Calculated properties

1. Ta₃Ir₅ (Pbam, orthorhombic): SevenNet-0 (machine-learned potential) formation enthalpy -0.67 eV atom⁻¹
2. CaLa₃Te₄ (Cmmm, orthorhombic): r2SCAN density of electronic states g(E) within roughly 0.4 eV on either side of the Fermi level 0.601 states/eV per atom
3. SrSnS₂(100) slab (Pmn2₁, orthorhombic), slab thickness = 6.2 Å: WC (remark: doubtful) WF 3.40 eV
4. CaPbO3 (Pnma), (001) surface, 5.7 Å film: MS0 calculated band gap 1.39 eV
5. Sr₂Pd₃ZnAl₂Ga₂ (I2₁2₁2₁, orthorhombic): r2SCAN mean nearest-neighbour (NN) distance of aluminum for a coordination number of 4 2.560 Å
6. Ca2AgIn (Pmma): WC calculated band gap 0.00 eV
7. NbWMo2 (Immm), (010) surface, 9.0 Å film: vdW-DF3-opt2 density of electronic states g(E) within roughly 0.2 eV on either side of the Fermi level 0.732 states/eV per atom
8. NaTaBr₆ (C2/m, monoclinic): vdW-DF-cx (remark: doubtful: it includes the strain energy of another functional's geometry) formation enthalpy -1.37 eV atom⁻¹
9. Fe₃RhCo₂(110) slab (P4/mmm, tetragonal), slab thickness = 4.0 Å: PBEsol+SOC density of electronic states g(E) within roughly 0.2 eV on either side of the Fermi level 0.792 states/eV per atom, maximum local spin moment 2.972 μ_B, maximum on-site orbital magnetic moment (absolute value) 0.082 μ_B
10. Ba₂CuAgAs₂ (Amm2, orthorhombic): PET-MAD-S 1.6 (machine-learned potential) cell volume per atom 30.8 Å³ per atom
11. Zr₂Ti₄MoN₇ (C2/m, monoclinic): PET-MAD-S 1.6 (machine-learned potential) (remark: without LO-TO splitting) maximum zone-center phonon frequency (no LO-TO splitting) 589 cm⁻¹
12. Fe₂PtNi (I4̄m2, tetragonal): r2SCAN (remark: doubtful: it includes the strain energy of another functional's geometry) formation enthalpy -0.19 eV atom⁻¹
13. Ta₃Pd₇Au₂ (I4/mmm, tetragonal): r2SCAN cell parameter a 3.937 Å, lattice parameter c 24.13 Å
14. Ba₄Ag₂O(100) slab (P2₁/m, monoclinic), slab thickness = 14.6 Å: r2SCAN+rVV10 density of electronic states g(E) within roughly 0.2 eV on either side of the Fermi level 0.698 states/eV per atom
15. ordered GaP₀.₅As₀.₅, (010) film, thickness ≈ 14 Å, indexed as {11-20} in the underlying hexagonal cell, N substituted for the outermost As: HISS calculated band gap 1.06 eV
16. Co₇Pt (Fm3̄m, cubic), Cu substituting for Co (next to 12 Co), 1-in-28 replacement: PBEsol density of electronic states g(E) within roughly 0.4 eV on either side of the Fermi level 1.137 states/eV per atom, spin polarization near the Fermi level -62.62 %, total spin magnetic moment of the cell 46.48 μ_B, maximum local spin moment 1.797 μ_B